Computed values

Formula  Symmetry  System  Theory  Remark  Result  observed
AgCuAl<sub>2</sub>S<sub>4</sub>  I-42m, no. 121  -  r2SCAN meta-GGA  doubtful: two programs disagree under PBEsol  average κ<sub>L</sub> at 300 K 3.498 W/(m·K); κ<sub>ph</sub>(300 K) perpendicular to the c axis 4.310 W/(m·K); c-axis lattice thermal conductivity at 300 K 1.872 W/(m·K); average κ<sub>L</sub> at 300 K (isotopically pure) 3.513 W/(m·K)  -
GeSi<sub>5</sub>N<sub>8</sub>  F-43m, no. 216  at 2 GPa  PET-OMAD-S (machine-learned potential)  -  average κ<sub>L</sub> at 300 K 84.54 W/(m·K); average κ<sub>L</sub> at 300 K (isotopically pure) 91.25 W/(m·K)  -
YInN<sub>2</sub>  P3m1, no. 156  -  PET-OMat-S (machine-learned potential)  doubtful  average κ<sub>L</sub> at 300 K 31.76 W/(m·K); κ<sub>ph</sub>(300 K) perpendicular to the c axis 34.96 W/(m·K); c-axis lattice thermal conductivity at 300 K 25.36 W/(m·K); average κ<sub>L</sub> at 300 K (isotopically pure) 31.84 W/(m·K)  -
GeSiC<sub>2</sub>  P-4m2, no. 115  at 2 GPa  PET-OMAD-S (machine-learned potential)  -  average κ<sub>L</sub> at 300 K 217.1 W/(m·K); κ<sub>ph</sub>(300 K) perpendicular to the c axis 230.2 W/(m·K); c-axis lattice thermal conductivity at 300 K 191.0 W/(m·K); average κ<sub>L</sub> at 300 K (isotopically pure) 363.1 W/(m·K)  -
MgZnTe<sub>2</sub>  P-4m2, no. 115  3 + 3 superlattice  r2SCAN meta-GGA  -  average κ<sub>L</sub> at 300 K 10.12 W/(m·K); κ<sub>ph</sub>(300 K) perpendicular to the c axis 10.96 W/(m·K); c-axis lattice thermal conductivity at 300 K 8.448 W/(m·K); average κ<sub>L</sub> at 300 K (isotopically pure) 10.50 W/(m·K)  -
Mg<sub>3</sub>ZnO<sub>4</sub>  Pm-3m, no. 221  at 15 GPa  r2SCAN meta-GGA  -  average κ<sub>L</sub> at 300 K 48.90 W/(m·K); average κ<sub>L</sub> at 300 K (isotopically pure) 52.69 W/(m·K)  -
B4 MgSe  -  -  DFT (PBEsol)  -  average κ<sub>L</sub> at 300 K 16.16 W/(m·K); κ<sub>ph</sub>(300 K) perpendicular to the c axis 15.28 W/(m·K); c-axis lattice thermal conductivity at 300 K 17.93 W/(m·K); average κ<sub>L</sub> at 300 K (isotopically pure) 17.24 W/(m·K)  -
WSTe  R3m, no. 160  at 0.5 GPa  PET-MAD-S 1.6+D3(BJ) (machine-learned potential)  -  average κ<sub>L</sub> at 300 K 21.35 W/(m·K); κ<sub>ph</sub>(300 K) perpendicular to the c axis 30.91 W/(m·K); c-axis lattice thermal conductivity at 300 K 2.233 W/(m·K); average κ<sub>L</sub> at 300 K (isotopically pure) 22.44 W/(m·K)  -
Mg<sub>3</sub>Zn<sub>2</sub>O<sub>5</sub>  Immm, no. 71  at 6 GPa  PET-OMat-S (machine-learned potential)  -  average κ<sub>L</sub> at 300 K 11.73 W/(m·K); average κ<sub>L</sub> at 300 K (isotopically pure) 11.99 W/(m·K)  -
Zn3S2Se  P-4m2  -  PET-OMat-S (machine-learned potential)  -  average κ<sub>L</sub> at 300 K 12.92 W/(m·K); κ<sub>ph</sub>(300 K) perpendicular to the c axis 13.46 W/(m·K); c-axis lattice thermal conductivity at 300 K 11.85 W/(m·K); average κ<sub>L</sub> at 300 K (isotopically pure) 13.47 W/(m·K)  -
MgZn3O4  P-4m2  +1% biaxial strain in the (001) plane  r2SCAN meta-GGA  -  average κ<sub>L</sub> at 300 K 31.59 W/(m·K); κ<sub>ph</sub>(300 K) perpendicular to the c axis 34.77 W/(m·K); c-axis lattice thermal conductivity at 300 K 25.23 W/(m·K); average κ<sub>L</sub> at 300 K (isotopically pure) 34.10 W/(m·K)  -
rhombohedral perovskite BiAlO<sub>3</sub>  -  -  PET-OMat-S (machine-learned potential)  -  average κ<sub>L</sub> at 300 K 3.734 W/(m·K); κ<sub>ph</sub>(300 K) perpendicular to the c axis 3.263 W/(m·K); c-axis lattice thermal conductivity at 300 K 4.674 W/(m·K); average κ<sub>L</sub> at 300 K (isotopically pure) 3.734 W/(m·K)  -
Mg<sub>4</sub>Te<sub>3</sub>S  P-43m, no. 215  -  PET-MAD-S 1.6 (machine-learned potential)  -  average κ<sub>L</sub> at 300 K 13.05 W/(m·K); average κ<sub>L</sub> at 300 K (isotopically pure) 14.09 W/(m·K)  -
tetragonal ZrO<sub>2</sub>  -  -  PET-OMat-S+D3(BJ) (machine-learned potential)  -  average κ<sub>L</sub> at 300 K 5.007 W/(m·K); κ<sub>ph</sub>(300 K) perpendicular to the c axis 5.364 W/(m·K); c-axis lattice thermal conductivity at 300 K 4.292 W/(m·K); average κ<sub>L</sub> at 300 K (isotopically pure) 5.024 W/(m·K)  thermal conductivity = 2.5 W/(m K) (tetragonal, ceramic, 293 K, Y2O3-stabilised (Y-TZP)), thermal conductivity = 2.3 W/(m K) (TZP ceramic), thermal conductivity = 3 W/(m K) (tetragonal (Y-TZP), ceramic, yttria-stabilised)
GaAl<sub>5</sub>P<sub>6</sub>  P-4m2, no. 115  at 1 GPa  PET-OMat-S (machine-learned potential)  -  average κ<sub>L</sub> at 300 K 44.83 W/(m·K); κ<sub>ph</sub>(300 K) perpendicular to the c axis 50.91 W/(m·K); c-axis lattice thermal conductivity at 300 K 32.67 W/(m·K); average κ<sub>L</sub> at 300 K (isotopically pure) 45.40 W/(m·K)  -
BaCu<sub>2</sub>O<sub>2</sub>  I4<sub>1</sub>/amd, no. 141  -  PET-OMat-S (machine-learned potential)  -  average κ<sub>L</sub> at 300 K 2.446 W/(m·K); κ<sub>ph</sub>(300 K) perpendicular to the c axis 2.735 W/(m·K); c-axis lattice thermal conductivity at 300 K 1.868 W/(m·K); average κ<sub>L</sub> at 300 K (isotopically pure) 2.459 W/(m·K)  -